First-principles data

1. Ca2MgRuO6 in C2/m, neutral Mg-on-Ru antisite, 40-atom cell, from the pure elements: PET-OMat-S (machine-learned potential) formation energy E_f 1.19 eV
2. MoRuIr6Co4 in P-1: DFT-PBEsol ΔE_mix vs. C2/m RuIr3Co2 and C2/m MoIr3Co2 -15.03 meV atom⁻¹, Poisson's ratio (Hill) 0.253, longitudinal acoustic velocity (polycrystalline average) 5.757 km s⁻¹, shear sound speed (polycrystalline) 3.312 km s⁻¹, θD from the mean sound velocity 466.5 K
3. BaSrCa2Cu2N2 in Amm2: DFT (LDA) (remark: doubtful: it includes the strain energy of another functional's geometry) formation enthalpy -0.55 eV per atom
4. CaP2O4H4 in C2/c, neutral P monovacancy, 44-atom cell: LMBJ total magnetic moment per cell 1 Bohr magnetons, largest local magnetic moment (spin contribution) 0.296 Bohr magnetons
5. K2PbSnAs2 in P3m1, (11-20) surface, 4.2 Å film: rev-vdW-DF2 VBM depth below vacuum 3.58 eV
6. Sc8TaSbS4 in Amm2: DFT-HSE06 volume per atom 20.7 Å³ per atom
7. Ca3Ni2Zn2Sb4 in P-3m1, neutral Sb monovacancy (4-fold site), 33-atom cell: DFT-r2SCAN average displacement of first-nearest-neighbor atoms away from the defect site -0.273 Å, maximum atomic displacement in the host lattice 0.732 Å
8. W2Ti3V3Si8 in Pmm2, Zr atom occupying a W lattice site (next to 6 Si, 2 Ti and 4 W), 1 in 4: DFT-r2SCAN D(E) averaged from about 0.4 eV below to about 0.4 eV above EF 0.521 states/eV per atom
9. TiTaPtAl3 in Amm2: HSE03 D(E) averaged from about 0.4 eV below to about 0.4 eV above EF 0.360 states/eV per atom
10. BaMgAg2In2 in C2/m: SOGGA D(E) averaged from about 0.4 eV below to about 0.4 eV above EF 0.518 states/eV per atom
11. Hf2ZrSe4Te2 in Cm, nanosheet, 1 layer: DFT (LDA) (remark: doubtful: it includes the strain energy of another functional's geometry) formation enthalpy -1.11 eV per atom
12. Bi3TeS2 in P-3m1, neutral S vacancy (6-fold site), 48-atom cell, from the pure elements: SevenNet-0+D3(BJ) (machine-learned potential) formation energy E_f 1.78 eV